DFT results

a free-standing (101) film of 6 cation layers cut from tetragonal (P42/nmc) ZrO2, indexed on a 3.6 × 3.6 × 5.2 Å cell, with 2 H2O taken up on each face, doped with 2 Gd for Zr and 1 O vacancy per 45 Å² cell, dopants in the second cation layer by PBEsol on r2SCAN+rVV10 geometries (remark: the same calculation in r2SCAN+rVV10 missed its lab check; includes a lasting rearrangement of the host) -> E_seg vs. mid-film position (negative = favourable) -0.292 eV per Gd